Computed values

Task: estimate the DFT (r2SCAN) result for a Hf2CN(100) slab (P4/nmm) (film thickness 9.7 Å).
Answer: average DOS within approximately ±0.2 eV of the Fermi level 0.368 states/eV per atom